Formula & Case & Method & Remark & Nearest-neighbour Ag–F distance, charge state +2 [angstrom] & Nearest-neighbour Ag–F distance, charge state +1 [angstrom] & Nearest-neighbour Ag–F distance, charge state -1 [angstrom] \\
\hline
tetragonal magnesium fluoride & interstitial Ag (Ag$_{i}$) & HSE06 hybrid DFT & the guest may have taken a host atom's site & 1.99 & 2.14 & 2.43 \\